{"formula": "interstitial C near the interface of nitrided SiO2 on the polar faces of 4H-SiC", "case": "0.6 Å into the amorphous SiO2 from interface 2, the C face, (000-1), of 4H-SiC against nitrided SiO2, bonded to 1 C + 3 Si at charge +2, bonded to 1 C + 2 Si at charge -4", "xc": "HISS", "remark": "one site in one model; includes a wider rearrangement of the stack; the defect moves or rebonds away from this site; its depth differs with its charge; the same calculation in HSE06 missed its lab check", "U_eff = E(q+1) + E(q−1) − 2E(q) at q = 0 [eV]": 3.02}